Computed values

compound, symmetry, case, functional, result
NbW3Mo, No. 42, uniaxial strain ∥ [010]: +2%, DFT (r2SCAN), longest Mo–X distance (X = first-shell neighbor) 2.793 Å; average transverse strain -0.600 %
VMo4Sn, Cmmm, at 1.5 GPa, DFT (r2SCAN), longest Mo–X distance (X = first-shell neighbor) 3.270 Å; relative volume change -0.656 %
TaMoRuCo4Rh, Amm2, -, DFT (r2SCAN), longest Mo–X distance (X = first-shell neighbor) 2.694 Å
MoCr2Ge, Ama2, -1% biaxial strain in the (010) plane, DFT (r2SCAN), longest Mo–X distance (X = first-shell neighbor) 2.902 Å; strain along the (010) plane normal 0.798 %